DFT results

Calculations on ordered Ba₀.₇₅Sr₀.₂₅Sn₂ (Pmn2₁) with PET-OMAD-S (machine-learned potential) yield a volume of 33.9 A^3/atom.

With hybrid DFT (HSE06), we obtain for ZrPdSi (P-6m2) a ΔE_f of -1.01 eV per atom.

Calculations on Zr₄LiZn₃ (P4/mmm) with DFT (PBEsol) yield a ΔE_f of -0.14 eV per atom.

Calculations on SrFe₂C₂ (I4/mmm) with DFT (r2SCAN) (remark: without LO-TO splitting) yield a maximum zone-center phonon frequency (no LO-TO splitting) of 604 cm⁻¹.

With DFT (PBEsol), we obtain for LaNiAl₂ (Cmcm) a ΔE_f of -0.57 eV per atom.

With DFT (PBEsol), we obtain for Cs2LaAgI6 (P-3m1) a volume of 42.8 A^3/atom.

Calculations on MgCd3TeS3 (Cm) with DFT (PBEsol) yield a B_0 of 54 GPa.

Calculations on BeZn₃O₄ (I-42m) (at 2.5 GPa) with SevenNet-0 (machine-learned potential) (remark: without LO-TO splitting) yield a maximum zone-center phonon frequency (no LO-TO splitting) of 656 cm⁻¹.

Calculations on IrRhZnGa (F-43m) with hybrid DFT (HSE06) yield a volume of 13.5 A^3/atom.

With r²SCAN+D3(BJ), we obtain for Cd6TeS5 (Cm) a ΔE_f of -0.65 eV per atom.

With hybrid DFT (HSE06), we obtain for HfRuIrGa (F-43m) (remark: doubtful: it includes the strain energy of another functional's geometry) a ΔE_f of -1.05 eV per atom.

With DFT (r2SCAN), we obtain for Ge3HfO8 (P2/m) a G_Hill of 135.6 GPa, a Hill-averaged Young's modulus of 343.7 GPa, a Poisson's ratio (Voigt–Reuss–Hill average) of 0.268, a polycrystalline longitudinal elastic wave velocity v_l of 7.711 km/s and a speed of sound (shear waves, polycrystal) of 4.345 km/s.

Calculations on Ti₂TaAl₃ (P-3m1) with TPSS yield a calculated energy band gap of 0.00 eV.

Calculations on Li₃YAs₂ (P-3m1) with r²SCAN+rVV10 yield a calculated energy band gap of 0.47 eV.

Calculations on KRhTe₂ (P-3m1) with DFT (r2SCAN) (remark: without LO-TO splitting) yield a maximum zone-center phonon frequency (no LO-TO splitting) of 196 cm⁻¹.

Calculations on Ca₄CdAs (P4/mmm) with hybrid DFT (HSE06) yield an average DOS within approximately ±0.2 eV of the Fermi level of 0.324 states/eV per atom.

With hybrid DFT (HSE06), we obtain for RbKAu₂S₂ (Amm2) a calculated energy band gap of 2.94 eV.

With hybrid DFT (HSE06), we obtain for Sc₂Ni₂Si (Immm) (-1.5% biaxial strain in the (001) plane) a volume of 15.0 A^3/atom.

Calculations on ordered Mg₀.₅Cd₀.₅At₂ (I4₁/a) with r²SCAN+D3(BJ) yield a calculated energy band gap of 2.06 eV.

Calculations on ordered PbSe₀.₈Te₀.₂ (I4/mmm) with hybrid DFT (HSE06) yield a calculated energy band gap of 0.67 eV.

With optB88-vdW, we obtain for La₄Zn₄Ge₂InSn (Imm2) (remark: doubtful: it includes the strain energy of another functional's geometry) a ΔE_f of -0.59 eV per atom.

Calculations on LaSc₂InN₄ (Pmmm) (on the lattice of YSc2InN4) with DFT (r2SCAN) yield a mean nearest-neighbor separation of 2.265 Å and a mean La-site bond distance (CN = 6) of 2.388 Å.

Calculations on B2 CoGa (+2.25% shear strain between [001] and [110]) with DFT (PBEsol) (remark: without LO-TO splitting) yield a maximum zone-center phonon frequency (no LO-TO splitting) of 259 cm⁻¹.

Calculations on CsNa₂Bi (Pmmn) with hybrid DFT (HSE06) (remark: without LO-TO splitting) yield a maximum zone-center phonon frequency (no LO-TO splitting) of 181 cm⁻¹.